Calculated properties

| Crystal | System | Functional | Remark | Result |
|---|---|---|---|---|
| V_O near the Al2O3/Al0.25Ga0.75N(0001) interface | 1.1 Å into amorphous Al2O3 from interface 2 (N face, (000-1), of Al0.25Ga0.75N) | r²SCAN | one site in one model; one charge is only metastable; the glass itself may hold the carrier; the defect moves or rebonds away from this site; the same calculation in HSE06 missed its lab check | (0/-1) charge transition level above the VBM of Al0.25Ga0.75N 3.31 eV; (-1/-2) charge transition level above the VBM of Al0.25Ga0.75N 3.72 eV |
| V_N near the Si3N4/Al0.25Ga0.75N interface on the polar faces of Al0.25Ga0.75N | 1.2 Å into the amorphous Si3N4 from interface 1, the metal face, (0001), of Al0.25Ga0.75N against Si3N4, at a site bonded to 1 Ga + 2 Si | r²SCAN | one site in one model; one charge is only metastable; the glass itself may hold the carrier; the same calculation in HSE06 missed its lab check | (+3/+2) charge transition level above the VBM of Al0.25Ga0.75N 0.69 eV; (+3/+1) charge transition level above the VBM of Al0.25Ga0.75N 0.42 eV; (+2/+1) charge transition level above the VBM of Al0.25Ga0.75N 0.15 eV |